PBEsol run on Ag3 Au2 In2(1 0 0) in C2/m, monoclinic, 9.6 Å thick finished: D(E) averaged from about 0.2 eV below to about 0.2 eV above E_F = 0.318 states/eV per atom
r2SCAN+SOC run on Au2 Cu1 Zn4(0001) in R-3m, rhombohedral, 20.4 Å thick finished: D(E) averaged from about 0.2 eV below to about 0.2 eV above E_F = 0.254 states/eV per atom
r2SCAN+D3(BJ)-ATM run on Nb3 Rh7(1 0 0) in C2/m, monoclinic, 20.6 Å thick finished: D(E) averaged from about 0.2 eV below to about 0.2 eV above E_F = 0.674 states/eV per atom
LDA run on Co4 Cu1 Sc5 in P4/mmm, tetragonal finished: D(E) averaged from about 0.2 eV below to about 0.2 eV above E_F = 0.539 states/eV per atom
r2SCAN run on Cu1 Ga1 Hf2 in Fm-3m, cubic finished: D(E) averaged from about 0.2 eV below to about 0.2 eV above E_F = 0.307 states/eV per atom, average Fermi velocity = 3.360 10⁵ m/s
LDA run on Co2 Ge2 Pd1(1 0 0) in P4/mbm, tetragonal, 13.6 Å thick finished: D(E) averaged from about 0.2 eV below to about 0.2 eV above E_F = 0.750 states/eV per atom, DOS spin polarization near E_F = -16.44 %, highest spin magnetic moment among all atomic sites = 1.218 μB
r2SCAN run on Pt1 Ru1(1 1 0) in P4/mmm, tetragonal, 7.6 Å thick finished: D(E) averaged from about 0.2 eV below to about 0.2 eV above E_F = 1.482 states/eV per atom
HSE06 run on Ag1 Ca2 Mg3(10-10) in P63/mmc, hexagonal, 5.3 Å thick (remark: doubtful) finished: D(E) averaged from about 0.2 eV below to about 0.2 eV above E_F = 0.483 states/eV per atom
HSE06 run on Co3 Zn1(10-10) in R-3m, rhombohedral, 4.3 Å thick finished: D(E) averaged from about 0.2 eV below to about 0.2 eV above E_F = 0.243 states/eV per atom, DOS spin polarization near E_F = -7.73 %, highest spin magnetic moment among all atomic sites = 2.122 μB
PBEsol run on Co1 Mg2 Sn1(11-20) in P63/mmc, hexagonal, 8.8 Å thick finished: D(E) averaged from about 0.2 eV below to about 0.2 eV above E_F = 0.826 states/eV per atom
HSE06 run on Ga2 La3 Rh4 in C2/m, monoclinic finished: D(E) averaged from about 0.2 eV below to about 0.2 eV above E_F = 0.481 states/eV per atom
HSE06 run on Pt2 Sc1 Sr1 Zn1(1 0 0) in I-4m2, tetragonal, 8.3 Å thick finished: D(E) averaged from about 0.2 eV below to about 0.2 eV above E_F = 0.324 states/eV per atom
HSE06 run on Ge1 S5 Sc5(1 0 0) in C2/m, monoclinic, 11.0 Å thick finished: D(E) averaged from about 0.2 eV below to about 0.2 eV above E_F = 0.334 states/eV per atom
vdW-DF3-opt1 run on B2 Co2 Nb1 in Cmc21, orthorhombic finished: D(E) averaged from about 0.2 eV below to about 0.2 eV above E_F = 0.731 states/eV per atom
PBEsol run on C4 Hf2 Ti1 W1 in R3m, rhombohedral finished: D(E) averaged from about 0.2 eV below to about 0.2 eV above E_F = 0.251 states/eV per atom, Voigt–Reuss–Hill shear modulus = 204.7 GPa, polycrystalline Young's modulus (Hill) = 495.5 GPa, c11 = 549.8 GPa, c12 = 130.0 GPa, c13 = 170.4 GPa
r2SCAN run on Ge1 Mn2 Rh3(11-20) in P-3m1, trigonal, 8.5 Å thick finished: D(E) averaged from about 0.2 eV below to about 0.2 eV above E_F = 0.494 states/eV per atom, DOS spin polarization near E_F = 14.07 %, highest spin magnetic moment among all atomic sites = 4.258 μB
r2SCAN run on Pd2Ni2Zn3 in R-3m finished: D(E) averaged from about 0.2 eV below to about 0.2 eV above E_F = 0.483 states/eV per atom
r2SCAN run on Co1 Mn1 Ni2(1 0 0) in I4/mmm, tetragonal, 6.9 Å thick finished: D(E) averaged from about 0.2 eV below to about 0.2 eV above E_F = 0.801 states/eV per atom, DOS spin polarization near E_F = -50.73 %, highest spin magnetic moment among all atomic sites = 3.959 μB
HSEsol run on Co1 Si2 Ti2(1 0 0) in P4/mbm, tetragonal, 5.9 Å thick finished: D(E) averaged from about 0.2 eV below to about 0.2 eV above E_F = 0.561 states/eV per atom
r2SCAN+SOC run on N2 Ti1 Zr2 in C2/m, monoclinic finished: D(E) averaged from about 0.2 eV below to about 0.2 eV above E_F = 0.390 states/eV per atom
optB86b-vdW run on Ge4 Nb1 W1 in C2/m, monoclinic finished: D(E) averaged from about 0.2 eV below to about 0.2 eV above E_F = 0.296 states/eV per atom
r2SCAN run on PtSn4 in P4/nbm, (100) surface, 9.7 Å film finished: D(E) averaged from about 0.2 eV below to about 0.2 eV above E_F = 0.370 states/eV per atom
PBEsol run on Al1 Pd1, (110)-oriented slab, film thickness ~10 Å finished: D(E) averaged from about 0.2 eV below to about 0.2 eV above E_F = 0.431 states/eV per atom
optB88-vdW run on C54 TiSi2 finished: D(E) averaged from about 0.2 eV below to about 0.2 eV above E_F = 0.373 states/eV per atom